{"compound": "HfZrS3Se", "space_group": "Pm, monoclinic", "system": "+2% strain applied along the [001] axis", "method": "r2SCAN+D3(BJ)", "strain energy [meV atom⁻¹]": 3.749, "σ_uniaxial (tensile > 0) [GPa]": 2.560}
{"compound": "zinc hexafluorostannate", "space_group": "R-3, rhombohedral", "system": "(0001)-plane biaxial strain: -1.5%", "method": "r2SCAN", "strain energy [meV atom⁻¹]": 0.546, "mean biaxial stress (tension positive) [GPa]": -0.464}
{"compound": "zinc-blende cadmium sulfide", "system": "+1.5% strain applied along the [111] axis", "method": "vdW-DF2", "strain energy [meV atom⁻¹]": 0.985, "σ_uniaxial (tensile > 0) [GPa]": 0.869}
{"compound": "alpha-cristobalite SiO2", "space_group": "P41212", "system": "+2% biaxial strain in the (100) plane, other dimensions held", "method": "r2SCAN", "strain energy [meV atom⁻¹]": 0.710, "mean biaxial stress (tension positive) [GPa]": 0.795}
{"compound": "Ti3Mg2", "space_group": "R-3m, rhombohedral", "system": "(0001)-plane biaxial strain: -0.8%", "method": "EAM (force field)", "strain energy [meV atom⁻¹]": 1.697, "mean biaxial stress (tension positive) [GPa]": -1.788}
{"compound": "SrLu2S2H4", "space_group": "I4/mmm, tetragonal", "system": "ε = +1% along [100], all other strain components zero", "method": "r2SCAN", "strain energy [meV atom⁻¹]": 0.744, "σ_uniaxial (tensile > 0) [GPa]": 1.611}
{"compound": "GeSi3", "space_group": "Pmma, orthorhombic", "system": "-1% strain applied along the [100] axis", "method": "LDA", "strain energy [meV atom⁻¹]": 1.020, "σ_uniaxial (tensile > 0) [GPa]": -1.598}
{"compound": "zinc-blende AlP", "space_group": "F-43m", "system": "-0.5% biaxial strain in the (110) plane", "method": "r2SCAN", "strain energy [meV atom⁻¹]": 0.616, "mean biaxial stress (tension positive) [GPa]": -0.963}
{"compound": "Ga3P2As", "space_group": "I-4m2", "system": "-1% biaxial strain in the (001) plane", "method": "PET-OMat-S (machine-learned potential)", "strain energy [meV atom⁻¹]": 1.679, "mean biaxial stress (tension positive) [GPa]": -1.253}
{"compound": "Sn2Ge7Si3", "space_group": "P3m1, trigonal", "system": "strained +4.5% in shear between [1-100] and [11-20]", "method": "SG4", "strain energy [meV atom⁻¹]": 4.566, "tangential stress [GPa]": 1.341}
{"compound": "In5P4Sb", "space_group": "I-4m2, tetragonal", "system": "(001)-plane biaxial strain: -3%", "method": "r2SCAN", "strain energy [meV atom⁻¹]": 14.09, "mean biaxial stress (tension positive) [GPa]": -2.827}
{"compound": "InSnF5", "space_group": "Immm, orthorhombic", "system": "(001)-plane biaxial strain: +0.75%", "method": "BEEF-vdW", "strain energy [meV atom⁻¹]": 0.246, "mean biaxial stress (tension positive) [GPa]": 0.565}
{"compound": "As4S3O", "space_group": "P1", "system": "-1.5% biaxial strain in the (001) plane", "method": "rVV10", "strain energy [meV atom⁻¹]": 2.643, "mean biaxial stress (tension positive) [GPa]": -1.265}
{"compound": "Ag3TaSSe3", "space_group": "R3m, rhombohedral", "system": "(0001)-plane biaxial strain: -2.25%", "method": "r2SCAN+D3(BJ)-ATM+SOC", "strain energy [meV atom⁻¹]": 2.490, "mean biaxial stress (tension positive) [GPa]": -0.615}
{"compound": "barium zincate", "space_group": "Cmcm, orthorhombic", "system": "-1.5% biaxial strain in (001), no Poisson relaxation", "method": "LDA", "strain energy [meV atom⁻¹]": 6.900, "mean biaxial stress (tension positive) [GPa]": -4.918}
{"compound": "AgAuAl2O4", "space_group": "P-6m2", "system": "+3% uniaxial strain along [0001]", "method": "r2SCAN", "strain energy [meV atom⁻¹]": 13.61, "σ_uniaxial (tensile > 0) [GPa]": 12.98}
{"compound": "boron nitride", "space_group": "P-6m2, hexagonal", "system": "+1% strain applied along the [0001] axis", "method": "vdW-DF-cx", "strain energy [meV atom⁻¹]": 0.137, "σ_uniaxial (tensile > 0) [GPa]": 0.521}
{"compound": "InAl2N3", "space_group": "P3m1, trigonal", "system": "+1% strain applied along the [0001] axis", "method": "r2SCAN-L", "strain energy [meV atom⁻¹]": 1.222, "σ_uniaxial (tensile > 0) [GPa]": 3.515}
{"compound": "Cs3RbCu2P2", "space_group": "Pm, monoclinic", "system": "(100)-plane biaxial strain: -1.2%", "method": "PBEsol", "strain energy [meV atom⁻¹]": 0.476, "mean biaxial stress (tension positive) [GPa]": -0.189}
{"compound": "InAl3As4", "space_group": "P-43m, cubic", "system": "-1.6% strain applied along the [001] axis", "method": "PBEsol", "strain energy [meV atom⁻¹]": 1.225, "σ_uniaxial (tensile > 0) [GPa]": -0.989}
{"compound": "La3Tl3S3TeSe2", "space_group": "Cm, monoclinic", "system": "strained +3.6% in shear between [100] and [010]", "method": "PBEsol", "strain energy [meV atom⁻¹]": 2.822, "tangential stress [GPa]": 0.828}
{"compound": "TiIrRhPt", "space_group": "Pmmm", "system": "+1.5% uniaxial strain along [100]", "method": "PET-OMAD-S (machine-learned potential)", "strain energy [meV atom⁻¹]": 3.064, "σ_uniaxial (tensile > 0) [GPa]": 4.609}
{"compound": "NiAs-type magnesium selenide", "system": "(0001)-plane biaxial strain: +3%", "method": "MACE-MPA-0 (machine-learned potential)", "strain energy [meV atom⁻¹]": 15.84, "mean biaxial stress (tension positive) [GPa]": 3.819}
{"compound": "Ba2Rh2Si3Ge3", "space_group": "C2, monoclinic", "system": "-0.75% strain applied along the [001] axis", "method": "PET-OMAD-S (machine-learned potential)", "strain energy [meV atom⁻¹]": 0.372, "σ_uniaxial (tensile > 0) [GPa]": -0.818}